DFT results

amorphous HfO2 with 6.7 OH/nm², reaction Hf(NMe2)4 → HfC8H24N4(H)* (in which the surface's O-H bond parts, with what it took from the surface in brackets; Hf(NMe2)4 = tetrakis(dimethylamido)hafnium) at a full inhibitor layer of octylphosphonic acid (bound by OctPO3H2 + OH* → PC8H17O3* + H* + H2O; 5.0 per nm²), 1.19 nm² cell, gas at 10 Pa; transition-state theory on r²SCAN+rVV10 (remark: not checked against measurements; from a constrained structure, not a true saddle; one patch of a glass that a learned potential made; the final products' energy is unknown; the reference layer relaxed to a lower form; with estimated vibrations); log10(net TOF / s⁻¹) at 150 °C, without competing reactions: -115.1; log10(net TOF / s⁻¹) at 250 °C, without competing reactions: -94.2; log10(net TOF / s⁻¹) at 350 °C, without competing reactions: -79.9
amorphous SiO2 with 4.1 OH/nm², reaction O-H* + MoO2Cl2 → O-MoO2Cl* + HCl at a full inhibitor layer of phenylphosphonic acid (bound by PhPO3H2 + OH* → PC6H6O3* + H2O; 3.4 per nm²), less one molecule per cell,, 1.45 nm² cell, gas at 10 Pa; transition-state theory on rev-vdW-DF2//r²SCAN+rVV10 (remark: not checked against measurements; one patch of a glass that a learned potential made; the slab has a lower form; with estimated vibrations); log10(net TOF / s⁻¹) at 250 °C, without competing reactions: -3.6; log10(net TOF / s⁻¹) at 400 °C, without competing reactions: -3.0; log10(net TOF / s⁻¹) at 550 °C, without competing reactions: -2.6